DFT results

| Crystal | Space group | System | Functional | Remark | Result |
|---|---|---|---|---|---|
| rhombohedral Bi6SeO12(21-34) | R-3, No. 148 | terminated by 2 O over 3 O | r²SCAN | - | height of occupied surface states above the valence-band maximum (VBM) 0.27 eV; depth of empty surface states below the conduction band minimum 0.16 eV; direction-averaged surface stress (tensile positive) -0.4 N/m |
| monoclinic Ag3P11 | Cm, No. 8 | Va_Ag defect, 2a site (0, 0, 0), most favorable growth conditions for the defect | r2SCAN with HSE06 band edges | From another starting structure this defect rearranged the whole cell, so a lower form exists, its energies are upper limits, and its levels may be wrong | defect formation energy at the valence band maximum (q = 0) 0.95 eV; defect formation energy at the valence band maximum (q = -1) 0.99 eV |
| Ca4GeP4 | P42/nmc | interstitial P, in the growth that favours it most | r2SCAN with HSE06 band edges | - | defect formation energy at mid-gap 1.71 eV |
| AgMg2InS4 | I-42m | N on S's site | HSE06 | - | charge-state transition level (1−/0) referenced to the VBM 0.96 eV; charge-state transition level (1−/0) under the CBM 1.86 eV |
| triclinic Cu2PS5 | P1, No. 1 | - | r2SCAN+rVV10 | - | energy above the ground-state hull 88 meV per atom; E_coh 3.59 eV atom⁻¹; crystallographic density Dx 3.28 g cm⁻³ |
| BiSb3Te6 | R-3m | neutral Sb vacancy, Sb-rich | r2SCAN+rVV10 | - | ΔEf without atomic relaxation 1.28 eV |
| orthorhombic W3B(001) | Cmcm, No. 63 | terminated by WB over W and, on the other side, terminated by W over W | r²SCAN | - | average surface energy of the two slab faces 3.63 J/m2; average tensile surface stress (τ11 + τ22)/2 1.7 N/m |
| tetragonal Mg3BN3 | P4/mmm, No. 123 | N_B defect, at the chemical potential limit most favorable to the defect | r2SCAN with HSE06 band edges | further charges may be stable | defect formation energy at the valence band maximum (q = 0) 3.49 eV; defect formation energy at the valence band maximum (q = -1) 4.58 eV; defect formation energy at the valence band maximum (q = -2) 5.67 eV |